Calculated properties

InGaZnO<sub>4</sub> (amorphous, low density, 5.53 g/cm³), O atom (bonded to 2 In and 1 Zn; 3.45 Å from the defect) at an O vacancy holding one H (charge -1; as H on metal; the missing O was bonded to 3 In and 1 Ga; nearest metals Zn at 1.4 Å, In at 1.8 Å, In at 2.3 Å, Ga at 3.0 Å and Ga at 3.5 Å) by LAK on r2SCAN geometries (remark: such values missed their lab check; a learned potential made the glass; metals trap two of the electrons, and in HSE06 such forms are almost never as stable as charge +1; includes a lasting rearrangement of the glass) → ¹⁷O QCC (C_Q) 4.19 MHz